DFT results

| formula | space group | method | result | experiment |
|---|---|---|---|---|
| α-gallium(III) oxide | - | LDA (VWN) | theoretical Eg^dir 3.041 eV | smallest direct gap 5.3 eV (α (corundum)) |
| AlCuSm₂ | No. 123 | DFT-r2SCAN | magnetization M 2.92 μB per atom | - |